Calculated properties

1. SnMg₄SiO₈ [F-43m]: PBE+D3 hole mass (harmonic mean over directions) 3.130 m_e